Computed values

Q: What does SevenNet-0 (machine-learned potential) give for Ti3Ir2ZnGa2Al (space group Amm2)?
A: The mean atomic volume is 15.3 Å^3/atom.

Task: estimate the rVV10 result for Ti₂SSeTe₂ (space group P3m1, trigonal).
Answer: mean atomic volume 24.6 Å^3/atom